First-principles data

orthorhombic BaRhIn3Sn in Pmma was studied in r2SCAN, where its spectral width of the hyperbolic regime equals 0.00 eV and its mean interband ε″ (800–2500 nm) equals 31.
orthorhombic ZnSi2P3 in Imm2 was studied in r2SCAN, where its spectral width of the hyperbolic regime equals 1.42 eV and its mean interband ε″ (800–2500 nm) equals 0.95.